Crystal  Space group  Case  Method  Remark  Formation energy E_f [eV]
hexagonal Mo3WSe8  P-6m2, No. 187  neutral missing Mo atom (site 2 of 2), 36-atom host supercell, chemical potentials taken from the elemental phases  DFT (LDA)  doubtful: it includes the strain energy of another functional's geometry  5.35
WMoO4  P-6m2  neutral W vacancy, 24-atom cell, from the pure elements  PBE+D3(BJ)  -  5.09
Sr3VRuO7  I4mm  neutral H interstitial, 24-atom cell, from the pure elements  DFT-PBE  -  1.50
hexagonal Pt2Si3  P63/mmc, No. 194  neutral antisite Si on the Pt sublattice, platinum-rich, 30 atoms/cell  DFT-PBE  -  2.87
rhombohedral Al3Pd4Si  R3, No. 146  neutral antisite Al on the Si sublattice, 32-atom host supercell, chemical potentials taken from the elemental phases  PET-MAD-S 1.6 (machine-learned potential)  -  -0.82
hcp rhenium  P63/mmc, No. 194  neutral Re vacancy, 48-atom host supercell, chemical potentials taken from the elemental phases  DFT (r2SCAN)  -  3.47
IrO2  P42/mnm  neutral Ir vacancy, 24-atom cell, O-rich  DFT-PBEsol  -  0.39
GeSi15  Cm  neutral Ge interstitial, 48-atom cell, Si-rich  DFT-PBE  doubtful: it includes the strain energy of another functional's geometry  0.91
m-zirconia  -  neutral missing O atom (3-fold site), oxygen-rich, 24 atoms/cell  r2SCAN+D3(BJ)-ATM  -  6.64
trigonal Mo3WSe3Te5  P3m1, No. 156  neutral antisite Mo on the Se sublattice (site 2 of 3), 36-atom host supercell, chemical potentials taken from the elemental phases  DFT-PBE  doubtful: it includes the strain energy of another functional's geometry  4.74
trigonal TaHf3Se7Te  P3m1, No. 156  neutral missing Se atom (site 5 of 7), 36-atom host supercell, chemical potentials taken from the elemental phases  DFT-PBE  doubtful: it includes the strain energy of another functional's geometry  3.66
orthorhombic TiTa2C3  Immm, No. 71  neutral H interstitial defect, 30-atom host supercell, chemical potentials taken from the elemental phases  DFT-PBEsol  -  1.69
PtPd2NiSi4  Pm  neutral Si vacancy (site 3 of 4), 32-atom cell, from the pure elements  RPBE  doubtful: it includes the strain energy of another functional's geometry  0.94
HfZr4N5  R-3m  neutral Zr vacancy (site 1 of 2), 30-atom cell, from the pure elements  rev-vdW-DF2  doubtful: it includes the strain energy of another functional's geometry  3.68
rhombohedral Mo2Hf2C3  R3m, No. 160  neutral missing Mo atom (6-fold site), 28-atom host supercell, chemical potentials taken from the elemental phases  DFT (r2SCAN)  -  4.85
monoclinic AlGaN2  Cm, No. 8  neutral missing Al atom (site 3 of 3), 24-atom host supercell, chemical potentials taken from the elemental phases  SevenNet-0 (machine-learned potential)  -  9.38
Ge4SSe3  -  neutral missing Ge atom (next to 2 S and 3 Se) in a sheet, 32-atom host supercell, chemical potentials taken from the elemental phases  DFT-PBE  doubtful: it includes the strain energy of another functional's geometry  0.77
monoclinic SnGeSiN4  Pm, No. 6  neutral missing Sn atom (site 1 of 2), 28-atom host supercell, chemical potentials taken from the elemental phases  DFT (LDA)  doubtful: it includes the strain energy of another functional's geometry  7.28
orthorhombic lithium hydrosulfide  Pmc21, No. 26  neutral missing H atom (site 2 of 2), 24-atom host supercell, chemical potentials taken from the elemental phases  DFT-PBEsol  -  1.70
B2 cobalt aluminide  Pm-3m, No. 221  neutral missing Co atom, cobalt-rich, 32 atoms/cell  SevenNet-0 (machine-learned potential)  -  1.13
orthorhombic Ti3TaSi4  Pmmm, No. 47  neutral missing Si atom (site 2 of 2), 32-atom host supercell, chemical potentials taken from the elemental phases  DFT-PBEsol  -  2.28
Pt2GeSi  P4mm  neutral Pt-on-Ge antisite, 32-atom cell, from the pure elements  MACE-MPA-0 (machine-learned potential)  -  0.82
tetragonal PdPt6Li  P4/mmm, No. 123  neutral missing Li atom, 32-atom host supercell, chemical potentials taken from the elemental phases  PET-OMAD-S (machine-learned potential)  -  2.41
monoclinic BiSb3Se3Te3  Cm, No. 8  neutral missing Se atom (next to 6 Sb), 30-atom host supercell, chemical potentials taken from the elemental phases  PBE+D3(BJ)  -  2.05